First-principles data

Q: What does r2SCAN+rVV10 give for Sr2AlSbTe5 (Cmc2_1, No. 36)?
A: The vibrational free energy (50 K) is 19 meV/atom, the vibrational free energy (100 K) is 12 meV/atom, the vibrational free energy (200 K) is -17 meV/atom, the vibrational free energy (298 K) is -58 meV/atom, the vibrational free energy (600 K) is -228 meV/atom and the vibrational free energy (1000 K) is -513 meV/atom.

Task: estimate the DFT (r2SCAN) result for ScAuGe (scandium gold germanide) (F-43m, No. 216).
Answer: vibrational free energy (50 K) 29 meV/atom, vibrational free energy (100 K) 25 meV/atom, vibrational free energy (200 K) 5 meV/atom, vibrational free energy (298 K) -26 meV/atom, vibrational free energy (600 K) -165 meV/atom and vibrational free energy (1000 K) -407 meV/atom

Q: What does DFT (r2SCAN) give for Ca5Pt2 (C2/c)?
A: The vibrational free energy (50 K) is 22 meV/atom, the vibrational free energy (100 K) is 16 meV/atom, the vibrational free energy (200 K) is -9 meV/atom, the vibrational free energy (298 K) is -46 meV/atom, the vibrational free energy (600 K) is -203 meV/atom and the vibrational free energy (1000 K) is -472 meV/atom.

Q: What does DFT (r2SCAN) give for Sc3MgN (scandium magnesium nitride) (Pm-3m, No. 221)?
A: The vibrational free energy (50 K) is 46 meV/atom, the vibrational free energy (100 K) is 45 meV/atom, the vibrational free energy (200 K) is 34 meV/atom, the vibrational free energy (298 K) is 13 meV/atom, the vibrational free energy (600 K) is -90 meV/atom and the vibrational free energy (1000 K) is -285 meV/atom.

Task: estimate the DFT (r2SCAN) result for RuIrO4 (ruthenium iridium oxide) (I4_1md, No. 109).
Answer: vibrational free energy (50 K) 81 meV/atom, vibrational free energy (100 K) 80 meV/atom, vibrational free energy (200 K) 74 meV/atom, vibrational free energy (298 K) 62 meV/atom, vibrational free energy (600 K) -8 meV/atom and vibrational free energy (1000 K) -154 meV/atom

Q: What does r2SCAN+rVV10 give for Cs3LaI6 (cesium lanthanum iodide) (P4_2/m, No. 84)?
A: The vibrational free energy (50 K) is 7 meV/atom, the vibrational free energy (100 K) is -6 meV/atom, the vibrational free energy (200 K) is -50 meV/atom, the vibrational free energy (298 K) is -106 meV/atom, the vibrational free energy (600 K) is -323 meV/atom and the vibrational free energy (1000 K) is -670 meV/atom.

Q: What does r2SCAN+U give for Na3Co(CO3)2Cl (Fd-3, No. 203)?
A: The vibrational free energy (50 K) is 85 meV/atom, the vibrational free energy (100 K) is 83 meV/atom, the vibrational free energy (200 K) is 73 meV/atom, the vibrational free energy (298 K) is 55 meV/atom, the vibrational free energy (600 K) is -34 meV/atom and the vibrational free energy (1000 K) is -203 meV/atom.

Task: estimate the r2SCAN+rVV10 result for SnSb4Te7 (P-3m1, No. 164).
Answer: vibrational free energy (50 K) 14 meV/atom, vibrational free energy (100 K) 6 meV/atom, vibrational free energy (200 K) -27 meV/atom, vibrational free energy (298 K) -72 meV/atom, vibrational free energy (600 K) -254 meV/atom and vibrational free energy (1000 K) -555 meV/atom

Task: estimate the r2SCAN+rVV10 result for La4N2Se3 (C2/c).
Answer: vibrational free energy (50 K) 34 meV/atom, vibrational free energy (100 K) 29 meV/atom, vibrational free energy (200 K) 9 meV/atom, vibrational free energy (298 K) -21 meV/atom, vibrational free energy (600 K) -157 meV/atom and vibrational free energy (1000 K) -396 meV/atom

Task: estimate the r2SCAN+U result for Cu2NiSnO4 (P2/m).
Answer: vibrational free energy (50 K) 62 meV/atom, vibrational free energy (100 K) 60 meV/atom, vibrational free energy (200 K) 48 meV/atom, vibrational free energy (298 K) 29 meV/atom, vibrational free energy (600 K) -65 meV/atom and vibrational free energy (1000 K) -247 meV/atom

Task: estimate the r2SCAN+rVV10 result for CuGaBrCl3 (P1, No. 1).
Answer: vibrational free energy (50 K) 28 meV/atom, vibrational free energy (100 K) 22 meV/atom, vibrational free energy (200 K) -2 meV/atom, vibrational free energy (298 K) -37 meV/atom, vibrational free energy (600 K) -187 meV/atom and vibrational free energy (1000 K) -445 meV/atom

Task: estimate the DFT (r2SCAN) result for MgRhF6 (magnesium rhodium fluoride) (R-3, No. 148).
Answer: vibrational free energy (50 K) 57 meV/atom, vibrational free energy (100 K) 56 meV/atom, vibrational free energy (200 K) 45 meV/atom, vibrational free energy (298 K) 27 meV/atom, vibrational free energy (600 K) -68 meV/atom and vibrational free energy (1000 K) -250 meV/atom

Q: What does DFT (r2SCAN) give for Na3AlAs2 (Ibam)?
A: The vibrational free energy (50 K) is 30 meV/atom, the vibrational free energy (100 K) is 25 meV/atom, the vibrational free energy (200 K) is 5 meV/atom, the vibrational free energy (298 K) is -26 meV/atom, the vibrational free energy (600 K) is -166 meV/atom and the vibrational free energy (1000 K) is -409 meV/atom.

Task: estimate the DFT (r2SCAN) result for Rh2Sn (Pnma).
Answer: vibrational free energy (50 K) 27 meV/atom, vibrational free energy (100 K) 23 meV/atom, vibrational free energy (200 K) 2 meV/atom, vibrational free energy (298 K) -30 meV/atom, vibrational free energy (600 K) -172 meV/atom and vibrational free energy (1000 K) -420 meV/atom

Task: estimate the r2SCAN+rVV10 result for Mn3SbTe3 (P6_3/m, No. 176).
Answer: vibrational free energy (50 K) 21 meV/atom, vibrational free energy (100 K) 14 meV/atom, vibrational free energy (200 K) -13 meV/atom, vibrational free energy (298 K) -51 meV/atom, vibrational free energy (600 K) -214 meV/atom and vibrational free energy (1000 K) -489 meV/atom

Q: What does DFT (r2SCAN) give for Cu2HgSnS4 (copper mercury tin sulfide) (Pmn2_1, No. 31)?
A: The vibrational free energy (50 K) is 32 meV/atom, the vibrational free energy (100 K) is 27 meV/atom, the vibrational free energy (200 K) is 6 meV/atom, the vibrational free energy (298 K) is -26 meV/atom, the vibrational free energy (600 K) is -166 meV/atom and the vibrational free energy (1000 K) is -410 meV/atom.

Q: What does r2SCAN+rVV10 give for Ba2HfS4 (I4/mmm)?
A: The vibrational free energy (50 K) is 28 meV/atom, the vibrational free energy (100 K) is 23 meV/atom, the vibrational free energy (200 K) is -1 meV/atom, the vibrational free energy (298 K) is -35 meV/atom, the vibrational free energy (600 K) is -183 meV/atom and the vibrational free energy (1000 K) is -439 meV/atom.

Q: What does r2SCAN+U give for MnSnF6 (manganese tin fluoride) (R-3, No. 148)?
A: The vibrational free energy (50 K) is 50 meV/atom, the vibrational free energy (100 K) is 47 meV/atom, the vibrational free energy (200 K) is 34 meV/atom, the vibrational free energy (298 K) is 11 meV/atom, the vibrational free energy (600 K) is -97 meV/atom and the vibrational free energy (1000 K) is -298 meV/atom.

Task: estimate the r2SCAN+rVV10 result for Sc2GeTe4 (C2/m, No. 12).
Answer: vibrational free energy (50 K) 21 meV/atom, vibrational free energy (100 K) 15 meV/atom, vibrational free energy (200 K) -12 meV/atom, vibrational free energy (298 K) -50 meV/atom, vibrational free energy (600 K) -212 meV/atom and vibrational free energy (1000 K) -486 meV/atom

Task: estimate the r2SCAN+rVV10 result for Ca3In2As4 (calcium indium arsenide) (Pnnm, No. 58).
Answer: vibrational free energy (50 K) 27 meV/atom, vibrational free energy (100 K) 22 meV/atom, vibrational free energy (200 K) 1 meV/atom, vibrational free energy (298 K) -32 meV/atom, vibrational free energy (600 K) -176 meV/atom and vibrational free energy (1000 K) -426 meV/atom

Task: estimate the DFT (r2SCAN) result for chalcopyrite MgSiAs2.
Answer: vibrational free energy (50 K) 42 meV/atom, vibrational free energy (100 K) 39 meV/atom, vibrational free energy (200 K) 24 meV/atom, vibrational free energy (298 K) -1 meV/atom, vibrational free energy (600 K) -117 meV/atom and vibrational free energy (1000 K) -330 meV/atom

Task: estimate the DFT (r2SCAN) result for BaSrV4N8 (barium strontium vanadium nitride) (P-31m, No. 162).
Answer: vibrational free energy (50 K) 74 meV/atom, vibrational free energy (100 K) 72 meV/atom, vibrational free energy (200 K) 63 meV/atom, vibrational free energy (298 K) 47 meV/atom, vibrational free energy (600 K) -37 meV/atom and vibrational free energy (1000 K) -203 meV/atom

Task: estimate the r2SCAN+U result for CoAsO4 (I4_1md, No. 109).
Answer: vibrational free energy (50 K) 88 meV/atom, vibrational free energy (100 K) 88 meV/atom, vibrational free energy (200 K) 83 meV/atom, vibrational free energy (298 K) 73 meV/atom, vibrational free energy (600 K) 11 meV/atom and vibrational free energy (1000 K) -124 meV/atom

Q: What does DFT (r2SCAN) give for NbO2 (niobium oxide) (P2_1/c, No. 14)?
A: The vibrational free energy (50 K) is 68 meV/atom, the vibrational free energy (100 K) is 67 meV/atom, the vibrational free energy (200 K) is 59 meV/atom, the vibrational free energy (298 K) is 45 meV/atom, the vibrational free energy (600 K) is -37 meV/atom and the vibrational free energy (1000 K) is -200 meV/atom.

Task: estimate the DFT (r2SCAN) result for Ba2Zr3O8 (barium zirconium oxide) (C2/m, No. 12).
Answer: vibrational free energy (50 K) 58 meV/atom, vibrational free energy (100 K) 56 meV/atom, vibrational free energy (200 K) 45 meV/atom, vibrational free energy (298 K) 26 meV/atom, vibrational free energy (600 K) -71 meV/atom and vibrational free energy (1000 K) -255 meV/atom

Q: What does DFT (r2SCAN) give for Gd(OH)2Cl (P2_1/m, No. 11)?
A: The vibrational free energy (50 K) is 136 meV/atom, the vibrational free energy (100 K) is 134 meV/atom, the vibrational free energy (200 K) is 124 meV/atom, the vibrational free energy (298 K) is 108 meV/atom, the vibrational free energy (600 K) is 26 meV/atom and the vibrational free energy (1000 K) is -132 meV/atom.

Q: What does r2SCAN+U give for Sr6InCr(BO3)6 (R-3, No. 148)?
A: The vibrational free energy (50 K) is 89 meV/atom, the vibrational free energy (100 K) is 87 meV/atom, the vibrational free energy (200 K) is 79 meV/atom, the vibrational free energy (298 K) is 64 meV/atom, the vibrational free energy (600 K) is -15 meV/atom and the vibrational free energy (1000 K) is -171 meV/atom.

Q: What does DFT (r2SCAN) give for the Ir-In compound IrIn3 (Pnma, No. 62)?
A: The vibrational free energy (50 K) is 20 meV/atom, the vibrational free energy (100 K) is 13 meV/atom, the vibrational free energy (200 K) is -14 meV/atom, the vibrational free energy (298 K) is -53 meV/atom, the vibrational free energy (600 K) is -216 meV/atom and the vibrational free energy (1000 K) is -493 meV/atom.

Q: What does r2SCAN+rVV10 give for Sc3In3ZrSe8 (R-3m)?
A: The vibrational free energy (50 K) is 23 meV/atom, the vibrational free energy (100 K) is 17 meV/atom, the vibrational free energy (200 K) is -8 meV/atom, the vibrational free energy (298 K) is -45 meV/atom, the vibrational free energy (600 K) is -202 meV/atom and the vibrational free energy (1000 K) is -469 meV/atom.

Task: estimate the DFT (r2SCAN) result for KPr(SeO4)2 (P21/c).
Answer: vibrational free energy (50 K) 69 meV/atom, vibrational free energy (100 K) 66 meV/atom, vibrational free energy (200 K) 54 meV/atom, vibrational free energy (298 K) 34 meV/atom, vibrational free energy (600 K) -62 meV/atom and vibrational free energy (1000 K) -243 meV/atom

Q: What does DFT (r2SCAN) give for KGaPH (P3m1)?
A: The vibrational free energy (50 K) is 74 meV/atom, the vibrational free energy (100 K) is 71 meV/atom, the vibrational free energy (200 K) is 56 meV/atom, the vibrational free energy (298 K) is 33 meV/atom, the vibrational free energy (600 K) is -72 meV/atom and the vibrational free energy (1000 K) is -264 meV/atom.

Q: What does DFT (r2SCAN) give for Tl3PO4 (P6_3, No. 173)?
A: The vibrational free energy (50 K) is 58 meV/atom, the vibrational free energy (100 K) is 52 meV/atom, the vibrational free energy (200 K) is 29 meV/atom, the vibrational free energy (298 K) is -2 meV/atom, the vibrational free energy (600 K) is -133 meV/atom and the vibrational free energy (1000 K) is -362 meV/atom.